Nb2WO3 (P4/mmm, no. 123); DFT (r2SCAN); shear modulus 146 GPa; Young's modulus 372 GPa